Formula & Space group & Case & Functional & Remark & Result & lab value \\
\hline
Au2GeO3 & Cc & - & DFT (PBEsol) & - & computed direct gap E$_g$,dir 0.395 eV & - \\
Pb$_2$Zr$_3$O$_8$ & C2/m & - & mBEEF & doubtful: it includes the strain energy of another functional's geometry & formation energy -2.93 eV/atom & - \\
Ag$_8$In$_3$Sn & R3m & +3% uniaxial deformation along [0001], cell otherwise fixed & PET-OMat-S (machine-learned potential) & - & ΔE vs. the undeformed cell 5.761 meV per atom; σ (uniaxial, tension positive) 2.787 GPa & - \\
Cs$_2$NpCl$_6$ & Fm$\bar{3}$m & - & PBEsol+SOC & - & net magnetic moment μ 0.30 μB/atom & - \\
TiCoNi2 & P4/mmm & +2% biaxial strain in the (001) plane, other dimensions held & DFT (PBEsol) & - & net magnetic moment μ 0.19 μB/atom & - \\
Pd$_7$Ni & Fm$\bar{3}$m & FM & DFT (r2SCAN) & doubtful & volume 14.6 Å^3/atom & - \\
ordered YTa$_{0.5}$Nb$_{0.5}$O$_4$ & Pnc2 & pressurized to 12 GPa & DFT (PBEsol) & doubtful & electron effective mass m* 1.04 mₑ & - \\
Sc3GaAl4N8 & Cm & +2% biaxial strain in the (010) plane & MS-B86bl & - & hole effective mass m$_h$* harmonically averaged over directions 1.153 mₑ & - \\
MgCd2Hg2Se5 & I-4m2 & +1.6% biaxial strain in the (001) plane, other dimensions held & PET-OMAD-S (machine-learned potential) & - & ΔE vs. the undeformed cell 4.474 meV per atom; mean in-plane stress (negative in compression) 1.553 GPa & - \\
ordered Hf$_{0.25}$Ti$_{0.75}$O$_2$ & Cm & -2% biaxial strain parallel to (001) & DFT (r2SCAN) & - & electron effective mass m* 0.74 mₑ & - \\
β-Y$_2$NCl$_3$ & - & +2.4% uniaxial deformation along [010], cell otherwise fixed & DFT (PBEsol) & - & hole effective mass m$_h$* harmonically averaged over directions 2.371 mₑ; ΔE vs. the undeformed cell 3.549 meV per atom; σ (uniaxial, tension positive) 2.186 GPa & - \\
V$_2$CoGa & Immm & [001]–[010] shear strain: +2.25% & DFT (r2SCAN) & - & computed electronic band gap 0.00 eV & - \\
ordered Ba$_{0.5}$Ca$_{0.5}$RhO$_4$ & C2 & - & DFT (r2SCAN) & - & density ρ 4.616 g/cm^3; average nearest-neighbour interatomic distance 1.959 Å; a 7.211 Å; length of lattice vector b 9.478 Å; lattice constant c 6.093 Å; β (conventional cell) 118.0 degrees & - \\
Rb$_2$K$_2$CdBi$_2$ & R$\bar{3}$m & - & MACE-MPA-0 (machine-learned potential) & - & formation energy -0.34 eV/atom & - \\
Y$_2$Si$_2$S$_7$ & C2/m & - & hybrid DFT (HSE06) & - & computed electronic band gap 2.48 eV & - \\
ordered AgAl$_{0.75}$Ga$_{0.25}$Te$_2$ & Cm & uniaxial strain ε = -1.5% along [001] & DFT (PBEsol) & - & volume 30.0 Å^3/atom & - \\
LaGeTe$_3$ & P$\bar{3}$1m & - & rev-vdW-DF2 & - & formation energy -0.73 eV/atom & - \\
Ba$_2$YAgO$_4$ & P4/mmm & pressurized to 20 GPa & PET-OMat-S (machine-learned potential) & - & volume 17.2 Å^3/atom & - \\
Sn$_2$HfSe$_5$S & Cm & - & r²SCAN+D3(BJ) & - & average distance from the Hf site to its 6 nearest neighbors 2.643 Å & - \\
MgCdHg2Se4 & Pmm2 & - & PET-OMAD-S (machine-learned potential) & - & formation energy -0.54 eV/atom & - \\
Sr2LaTaO6 & R-3 & - & hybrid DFT (HSE06) & - & formation energy -3.22 eV/atom & - \\
AlB$_3$P$_4$ & R3m & - & DFT (PBEsol) & - & formation energy -0.26 eV/atom & - \\
Cu$_2$Nb$_2$O$_7$ & C2/m & - & HSE06+BSE & - & electron–hole binding energy of the lowest direct excitonic state 2.918 eV & - \\
Ba$_2$RuNbO$_6$ & P4/mmm & ordering with P4/mmm symmetry, 67% of pairs unlike & hybrid DFT (HSE06) & doubtful: a missing or small moment may come from starting with too little spin, or none & highest spin magnetic moment among all atomic sites 0.000 μB & - \\
Cd2ZnTe3 & Immm & - & DFT (LDA) & doubtful: it includes the strain energy of another functional's geometry & formation energy -0.15 eV/atom & - \\
Ca2MnSe3 & Cmcm & spins ferromagnetic & BLYP & doubtful: it includes the strain energy of another functional's geometry & formation energy -1.59 eV/atom & - \\
TiWRuCo$_3$ & R3m & - & MACE-MPA-0 (machine-learned potential) & - & formation energy -0.09 eV/atom & - \\
WAu4 & I4/m & +1% uniaxial strain along [100] & DFT (LDA) & doubtful: the average over energy may be far from the value at the Fermi level itself, and can even change the other way & mean density of states in a window of roughly ±0.2 eV centred on E$_F$ 0.988 states/eV per atom & - \\
LuPt$_3$Ge & P4mm & - & hybrid DFT (HSE06) & - & mean density of states in a window of roughly ±0.2 eV centred on E$_F$ 0.311 states/eV per atom & - \\
germanium disulfide & P2$_1$/c & at the lattice parameters of SiS$_2$ & DFT (r2SCAN) & - & electron effective mass m* 0.82 mₑ & - \\
antimony trisulfide & R$\bar{3}$c & pressurized to 0.5 GPa & HSEsol & - & computed electronic band gap 1.65 eV & Sb2S3 (antimonite, Pnma) at ambient pressure: band gap 1.7 eV \\
MgInSnAs & P4mm & - & TM & - & computed electronic band gap 0.00 eV & - \\